clean Mo(110), reaction MoO2Cl2 → MoO2Cl* + Cl* at a full inhibitor layer of methanethiol (bound by MeSH → CH3S* + ½ H2; 7.8 per nm²), less one molecule per cell,, in-plane cell area 1.54 nm², pressure of the gas 10 Pa
functional: transition-state theory on r²SCAN+rVV10
remark: not checked against measurements; a product has no bond to the surface, and might desorb; its electronic state is in doubt; the product can fall back, so it assumes a further step that takes 1 s; with estimated vibrations
log10 of the net turnover frequency in s⁻¹ at 250 °C, neglecting competing reactions: -17.8
log10 of the net turnover frequency in s⁻¹ at 400 °C, neglecting competing reactions: -13.9
log10 of the net turnover frequency in s⁻¹ at 550 °C, neglecting competing reactions: -11.4

amorphous SiO2 with 4.1×10¹⁴ OH/cm², reaction OH* + nPrCOOH → C4H7O2* + H2O (nPrCOOH = butanoic acid), in-plane cell area 1.45 nm², pressure of the gas 10 Pa
functional: transition-state theory on rev-vdW-DF2//r²SCAN+rVV10
remark: this method missed its lab check on sticking probabilities; one patch of a glass that a learned potential made; the slab has a lower form
log10 of the net turnover frequency in s⁻¹ at 150 °C, neglecting competing reactions: 0.2
log10 of the net turnover frequency in s⁻¹ at 250 °C, neglecting competing reactions: -0.1
log10 of the net turnover frequency in s⁻¹ at 350 °C, neglecting competing reactions: -0.3
log10 of the net turnover frequency in s⁻¹ at 450 °C, neglecting competing reactions: -0.5

clean W(110), reaction [C5H7O2]* + HfCp2Me2 → Me* + [C5H7O2]Hf(C5H5)2Me* (HfCp2Me2 = bis(cyclopentadienyl)dimethylhafnium) at a full inhibitor layer of acetylacetone (enol) (bound by Hacac → C5H7O2* + ½ H2; 2.7 per nm²), in-plane cell area 1.48 nm², pressure of the gas 10 Pa
functional: transition-state theory on optB88-vdW//r²SCAN+rVV10
remark: not checked against measurements; an unconfirmed saddle; with estimated vibrations
log10 of the net turnover frequency in s⁻¹ at 150 °C, neglecting competing reactions: -20.7
log10 of the net turnover frequency in s⁻¹ at 250 °C, neglecting competing reactions: -17.5
log10 of the net turnover frequency in s⁻¹ at 350 °C, neglecting competing reactions: -15.6

clean Ru(0001), reaction Ru(tmm)(CO)3 → Ru(tmm)(CO)2* + CO* (Ru(tmm)(CO)3 = tricarbonyl(trimethylenemethane)ruthenium) at a full inhibitor layer of butanethiol (bound by BuSH → C4H9S* + ½ H2; 5.7 per nm²), in-plane cell area 1.57 nm², pressure of the gas 10 Pa
functional: transition-state theory on rev-vdW-DF2//r²SCAN+rVV10
remark: not checked against measurements; from a constrained structure, not a true saddle; the final products' energy is unknown; the inhibitors move aside, over an unknown barrier; the top may be a constrained point on the way into the layer; with estimated vibrations
log10 of the net turnover frequency in s⁻¹ at 150 °C, neglecting competing reactions: -53.9
log10 of the net turnover frequency in s⁻¹ at 250 °C, neglecting competing reactions: -43.9
log10 of the net turnover frequency in s⁻¹ at 350 °C, neglecting competing reactions: -37.0

amorphous Si3N4 with 4.3 NH2 and 4.3 NH per 100 Å² of surface, reaction Mo(MeCp)(CO)2(NO) → Mo(MeCp)(CO)(NO)* + CO (Mo(MeCp)(CO)2(NO) = dicarbonyl(methylcyclopentadienyl)(nitrosyl)molybdenum) at a full inhibitor layer of acetic acid (bound by AcOH + NH2* → C2H3O2* + NH3; 4.3 per nm²), less one molecule per cell,, in-plane cell area 1.16 nm², pressure of the gas 10 Pa
functional: transition-state theory on optB88-vdW//r²SCAN+rVV10
remark: not checked against measurements; its edge-sharing tetrahedra may be unusually reactive; one patch of a glass that a learned potential made; the slab has a lower form; with estimated vibrations
log10 of the net turnover frequency in s⁻¹ at 150 °C, neglecting competing reactions: -11.5
log10 of the net turnover frequency in s⁻¹ at 250 °C, neglecting competing reactions: -9.6
log10 of the net turnover frequency in s⁻¹ at 350 °C, neglecting competing reactions: -8.4

wz-CoO(0001) with 5.7 bridging OH nm⁻², as a model of the native oxide on cobalt, reaction C5H7O2* + H* → Hacac at a full inhibitor layer of acetylacetone (enol) (bound by Hacac + OH* → C5H7O2* + H2O; 2.8 per nm²), supercell area of 1.40 nm²
functional: transition-state theory on HSE06-D3(BJ)//r²SCAN+rVV10
remark: r2SCAN+rVV10 missed its lab check on layers' densities and losses
log10 of the net turnover frequency in s⁻¹ at 150 °C, neglecting competing reactions: -18.7
log10 of the net turnover frequency in s⁻¹ at 250 °C, neglecting competing reactions: -11.6
log10 of the net turnover frequency in s⁻¹ at 350 °C, neglecting competing reactions: -6.8
log10 of the net turnover frequency in s⁻¹ at 450 °C, neglecting competing reactions: -3.4

clean Cu(111), reaction Hf(NMe2)4 → Hf(NMe2)3* + NMe2* (Hf(NMe2)4 = tetrakis(dimethylamido)hafnium) at a full inhibitor layer of hexanethiol (bound by HexSH → C6H13S* + ½ H2; 6.1 per nm²), in-plane cell area 1.48 nm², pressure of the gas 10 Pa
functional: transition-state theory on optB88-vdW//r²SCAN+rVV10
remark: not checked against measurements; a surface atom is drawn up, over an unknown barrier; from a constrained structure, not a true saddle; its electronic state is in doubt; the final products' energy is unknown; with estimated vibrations
log10 of the net turnover frequency in s⁻¹ at 150 °C, neglecting competing reactions: -41.1
log10 of the net turnover frequency in s⁻¹ at 250 °C, neglecting competing reactions: -34.3
log10 of the net turnover frequency in s⁻¹ at 350 °C, neglecting competing reactions: -29.6

amorphous Al2O3 with 7.2 OH per nm², reaction C2H5S* → C2H4 + S* + H* at a full inhibitor layer of ethanethiol (bound by EtSH + OH* → C2H5S* + H2O; 4.5 per nm²), 1.11 nm² cell
functional: transition-state theory on HSE06-D3(BJ)//r²SCAN+rVV10
remark: r2SCAN+rVV10 missed its lab check on layers' densities and losses; one patch of a glass that a learned potential made; the slab has a lower form; with estimated vibrations
log10 of the net turnover frequency in s⁻¹ at 150 °C, neglecting competing reactions: -15.2
log10 of the net turnover frequency in s⁻¹ at 250 °C, neglecting competing reactions: -9.7
log10 of the net turnover frequency in s⁻¹ at 350 °C, neglecting competing reactions: -6.0
log10 of the net turnover frequency in s⁻¹ at 450 °C, neglecting competing reactions: -3.3

bare TiN(100) slab, reaction MoCl5 → MoCl4* + Cl* at a full inhibitor layer of HCOOH (bound by HCOOH → CHO2* + ½ H2; 5.6 per nm²), in-plane cell area 1.78 nm², pressure of the gas 10 Pa
functional: transition-state theory on r²SCAN+rVV10
remark: not checked against measurements; a product has no bond to the surface, and might desorb; each molecule is taken to wait as the bound ion; no saddle was found; the adsorbed precursor is ionized, so this holds only at about one per cell; the product can fall back, so it assumes a further step that takes 1 s; the products lie above the transition state; with estimated vibrations
log10 of the net turnover frequency in s⁻¹ at 250 °C, neglecting competing reactions: -18.5
log10 of the net turnover frequency in s⁻¹ at 400 °C, neglecting competing reactions: -16.8
log10 of the net turnover frequency in s⁻¹ at 550 °C, neglecting competing reactions: -16.5

Cl-terminated Si(100)-(2×1), one Cl per surface dimer atom, reaction HfCl4 → HfCl3* + Cl* (opening one of the surface's Si-Si bonds), in-plane cell area 1.18 nm², pressure of the gas 10 Pa
functional: transition-state theory on optB88-vdW//r²SCAN+rVV10
remark: r2SCAN+rVV10 missed its lab check on sticking probabilities; a higher saddle may lie on the way; a lower path may exist; the product can fall back, so it assumes a further step that takes 1 s; the saddle covers only part of the step; with estimated vibrations
log10 of the net turnover frequency in s⁻¹ at 150 °C, neglecting competing reactions: -33.3
log10 of the net turnover frequency in s⁻¹ at 250 °C, neglecting competing reactions: -29.3
log10 of the net turnover frequency in s⁻¹ at 350 °C, neglecting competing reactions: -26.5
log10 of the net turnover frequency in s⁻¹ at 450 °C, neglecting competing reactions: -24.5

amorphous InGaZnO4 with 6.9×10¹⁴ OH/cm², reaction O-H* + Ru(tmm)(CO)3 → O-Ru(CO)3(tmm·H)* (Ru(tmm)(CO)3 = tricarbonyl(trimethylenemethane)ruthenium), in-plane cell area 1.16 nm², pressure of the gas 10 Pa
functional: transition-state theory on optB88-vdW//r²SCAN+rVV10
remark: r2SCAN+rVV10 missed its lab check on sticking probabilities; a lower path may exist; one patch of a glass that a learned potential made; the product can fall back, so it assumes a further step that takes 1 s; the saddle may be that of another motion; the slab has a lower form
log10 of the net turnover frequency in s⁻¹ at 150 °C, neglecting competing reactions: -4.3
log10 of the net turnover frequency in s⁻¹ at 250 °C, neglecting competing reactions: -6.1
log10 of the net turnover frequency in s⁻¹ at 350 °C, neglecting competing reactions: -7.3
log10 of the net turnover frequency in s⁻¹ at 450 °C, neglecting competing reactions: -8.2

m-ZrO2(-111) hydroxylated with 4.5 bridging OH nm⁻², reaction Ru(tmm)(CO)3 → Ru(tmm)(CO)2* + CO (Ru(tmm)(CO)3 = tricarbonyl(trimethylenemethane)ruthenium) at a full inhibitor layer of butanethiol (bound by BuSH + OH* → C4H9S* + H2O; 3.0 per nm²), in-plane cell area 1.33 nm², pressure of the gas 10 Pa
functional: transition-state theory on HSE06-D3(BJ)//r²SCAN+rVV10
remark: not checked against measurements; a spectator ligand has slipped on or left its metal; an unconfirmed saddle; the separated products may be too high; with estimated vibrations
log10 of the net turnover frequency in s⁻¹ at 150 °C, neglecting competing reactions: -14.8
log10 of the net turnover frequency in s⁻¹ at 250 °C, neglecting competing reactions: -12.1
log10 of the net turnover frequency in s⁻¹ at 350 °C, neglecting competing reactions: -10.3

amorphous Ta2O5 with 4.7×10¹⁴ OH/cm², reaction MoCl5 → MoCl4* + Cl* at a full inhibitor layer of aniline (bound by aniline + OH* → C6H6N* + H2O; 3.9 per nm²), in-plane cell area 1.27 nm², pressure of the gas 10 Pa
functional: transition-state theory on rev-vdW-DF2//r²SCAN+rVV10
remark: not checked against measurements; from a constrained structure, not a true saddle; its electronic state is in doubt; one patch of a glass that a learned potential made; other bonds change too; the adsorbed precursor is ionized, so this holds only at about one per cell; the constraint may raise the top; the product can fall back, so it assumes a further step that takes 1 s; the slab has a lower form; with estimated vibrations
log10 of the net turnover frequency in s⁻¹ at 250 °C, neglecting competing reactions: -19.8
log10 of the net turnover frequency in s⁻¹ at 400 °C, neglecting competing reactions: -18.3
log10 of the net turnover frequency in s⁻¹ at 550 °C, neglecting competing reactions: -17.4

amorphous HfO2 with 6.7×10¹⁴ OH/cm², reaction O-H* + Hf(OtBu)4 → O-Hf(OtBu)3* + tBuOH (Hf(OtBu)4 = tetrakis(tert-butoxo)hafnium) at a full inhibitor layer of bis(dimethylamino)dimethylsilane (bound by SiMe2(NMe2)2 + H* → SiC4H12N* + C2H7N; 1.7 per nm²), less one molecule per cell,, in-plane cell area 1.19 nm², pressure of the gas 10 Pa
functional: transition-state theory on ωB97M-V//r²SCAN+rVV10
remark: not checked against measurements; crowded by its periodic images; one patch of a glass that a learned potential made; with estimated vibrations
log10 of the net turnover frequency in s⁻¹ at 150 °C, neglecting competing reactions: 4.1
log10 of the net turnover frequency in s⁻¹ at 250 °C, neglecting competing reactions: 3.8
log10 of the net turnover frequency in s⁻¹ at 350 °C, neglecting competing reactions: 2.2

amorphous WO3 with 4.1 × 10¹⁴ OH/cm² (model of W native oxide), reaction O-H* + HfCl4 → O-HfCl3* + HCl at a full inhibitor layer of (dimethylamino)trimethylsilane (bound by SiMe3(NMe2) + H* → SiC3H9* + C2H7N; 2.7 per nm²), less one molecule per cell,, in-plane cell area 1.46 nm², pressure of the gas 10 Pa
functional: transition-state theory on optB88-vdW//r²SCAN+rVV10
remark: not checked against measurements; from a constrained structure, not a true saddle; one patch of a glass that a learned potential made; with estimated vibrations
log10 of the net turnover frequency in s⁻¹ at 150 °C, neglecting competing reactions: -6.7
log10 of the net turnover frequency in s⁻¹ at 250 °C, neglecting competing reactions: -5.3
log10 of the net turnover frequency in s⁻¹ at 350 °C, neglecting competing reactions: -4.6

amorphous Si2N2O with surface coverages of 1.7 nm⁻² for NH2, 3.4 nm⁻² for OH and 3.4 nm⁻² for NH, reaction O-H* + PH3 → O-PH2* + H2, in-plane cell area 1.18 nm², pressure of the gas 10 Pa
functional: transition-state theory on r²SCAN+rVV10
remark: this method missed its lab check on sticking probabilities; its edge-sharing tetrahedra may be unusually reactive; one patch of a glass that a learned potential made; the slab has a lower form; with estimated vibrations
log10 of the net turnover frequency in s⁻¹ at 150 °C, neglecting competing reactions: -27.8
log10 of the net turnover frequency in s⁻¹ at 250 °C, neglecting competing reactions: -22.3
log10 of the net turnover frequency in s⁻¹ at 350 °C, neglecting competing reactions: -18.5
log10 of the net turnover frequency in s⁻¹ at 450 °C, neglecting competing reactions: -15.8

2×1 reconstruction of the Si0.5Ge0.5 (100) surface terminated with one hydrogen per dimerized atom, reaction PCl3 → PCl2* + Cl* (opening one of the surface's Si-Ge bonds), in-plane cell area 1.22 nm², pressure of the gas 10 Pa
functional: transition-state theory on optB88-vdW//r²SCAN+rVV10
remark: r2SCAN+rVV10 missed its lab check on sticking probabilities; a lower path may exist; one random arrangement of the alloy; with estimated vibrations
log10 of the net turnover frequency in s⁻¹ at 150 °C, neglecting competing reactions: -11.6
log10 of the net turnover frequency in s⁻¹ at 250 °C, neglecting competing reactions: -9.4
log10 of the net turnover frequency in s⁻¹ at 350 °C, neglecting competing reactions: -7.9
log10 of the net turnover frequency in s⁻¹ at 450 °C, neglecting competing reactions: -6.9

Cu2O(100) with 5.6 bridging OH per nm² (a model of copper's native oxide), reaction [C2H3O2]* + Ru(EtCp)2 → EtCp* + [C2H3O2]Ru(EtCp)* (Ru(EtCp)2 = bis(ethylcyclopentadienyl)ruthenium) at a full inhibitor layer of acetic acid (bound by AcOH + OH* → C2H3O2* + H2O; 5.6 per nm²), less one molecule per cell,, 1.43 nm² cell, gas at 10 Pa
functional: transition-state theory on r²SCAN+rVV10
remark: not checked against measurements; from a constrained structure, not a true saddle; the constraint may raise the top; the product can fall back, so it assumes a further step that takes 1 s; with estimated vibrations
log10 of the net turnover frequency in s⁻¹ at 150 °C, neglecting competing reactions: -36.6
log10 of the net turnover frequency in s⁻¹ at 250 °C, neglecting competing reactions: -32.4
log10 of the net turnover frequency in s⁻¹ at 350 °C, neglecting competing reactions: -29.5

disordered RuO2/Ru(0001) with 3.8 OH nm⁻², a stand-in for ruthenium's native oxide, reaction HfCl4 → HfCl3* + Cl* at a full inhibitor layer of bis(dimethylamino)dimethylsilane (bound by SiMe2(NMe2)2 + H* → SiC4H12N* + C2H7N; 1.9 per nm²), less one molecule per cell,, in-plane cell area 1.57 nm², pressure of the gas 10 Pa
functional: transition-state theory on rev-vdW-DF2//r²SCAN+rVV10
remark: not checked against measurements; its electronic state is in doubt; one patch of a glass that a learned potential made; with estimated vibrations
log10 of the net turnover frequency in s⁻¹ at 150 °C, neglecting competing reactions: 4.2
log10 of the net turnover frequency in s⁻¹ at 250 °C, neglecting competing reactions: 4.1
log10 of the net turnover frequency in s⁻¹ at 350 °C, neglecting competing reactions: 4.1